First-principles data

formula	system	functional	remark	interatomic Cl-Al distance in the activated complex (bond made by the reaction) [Å]	interatomic Nb-F distance in the activated complex (bond made by the reaction) [Å]	Nb-Cl separation at the saddle point (bond broken in the reaction) [Å]	F-Al distance at the transition state, a bond that the reaction breaks, shorter of two [Å]	r‡(F-Al), longer of two cleaved bonds [Å]	minimum possible magnitude of the TS imaginary frequency [cm-1]
fluorinated α-Al2O3(0001), with 15.3 F per nm²	ligand transfer F* + NbCl5 → Cl* + NbFCl4, which hands Cl to a top Al atom (originally bonded to 3 O and 3 F), 1.37 nm² cell	r2SCAN+rVV10	the saddle covers only part of the step	2.20	2.70	2.67	1.70	2.35	77